DFT results

Crystal, Space group, System, Method, Result
ScZr2Bi, Cmcm, -, PBEsol, atomic volume 23.5 Å^3/atom
La3Sb5O12, I-43m, Mg on Sb's site, "r²SCAN, against HSE06's band edges", donor ionisation energy (E_C − E_D) 3.08 eV; acceptor ionization energy 1.24 eV